First-principles data

gaseous Ag(PMe3), name: (trimethylphosphine)silver
functional: ωB97M-V//ωB97X-D3(BJ)
Ag 5s character of the vertically ionized orbital: 76 %
P 3p character of the vertically ionized orbital: 7 %
P 3s character of the vertically ionized orbital: 6 %
fraction of the orbital vacated by vertical ionization not spanned by the occupied free-atom shells: 7 %
rms radius of the orbital vacated by ionization without geometry relaxation: 2.2 Å

gaseous Ag(PF3), name: (trifluorophosphine)silver
functional: ωB97M-V//ωB97X-D3(BJ)
Ag 5s character of the vertically ionized orbital: 74 %
P 3s character of the vertically ionized orbital: 7 %
P 3p character of the vertically ionized orbital: 6 %
fraction of the orbital vacated by vertical ionization not spanned by the occupied free-atom shells: 9 %
rms radius of the orbital vacated by ionization without geometry relaxation: 2.0 Å